Task: estimate the SevenNet-0+D3(BJ) (machine-learned potential) result for MgCdHg2Se4 in R3m (R3m order with 10% unlike pairs).
Answer: energy relative to the R3m ordering with 20% unlike pairs 2.147 meV atom⁻¹

Task: estimate the MS1 result for ordered GeS₀.₅Se₀.₂₅Te₀.₂₅ in R3m (R3m site ordering, fraction of unlike pairs = 10%) (remark: doubtful: it includes the strain energy of another functional's geometry).
Answer: energy relative to the R3m ordering with 20% unlike pairs 2.433 meV atom⁻¹

Task: estimate the HSE result for ordered PbS₀.₂₅Se₀.₅Te₀.₂₅ in R3m (R3m site ordering, fraction of unlike pairs = 30%).
Answer: energy relative to the R3m ordering with 20% unlike pairs 0.047 meV atom⁻¹